{"formula": "WBi12O20", "sg": "I23", "xc": "r²SCAN", "⟨ε2^inter⟩ (λ = 800–2500 nm)": 5.7, "spectrally averaged (700–1350 nm) volume-normalised absorption of a small nanosphere in water [μm² per μm³]": 12.72, "spectrally averaged (400–700 nm) volume-normalised absorption of a small nanosphere in water [μm² per μm³]": 2.5}
{"formula": "layered perovskite distrontium titanate", "case": "(001)-oriented surface", "xc": "r²SCAN", "surface energy per unit area [J/m²]": 0.76}